First-principles data

When BiAlPAs (Pmm2) (at 2 GPa) is calculated with DFT-PBEsol (remark: doubtful), the density of states within about 0.2 eV of the Fermi level is 0.196 states/eV per atom.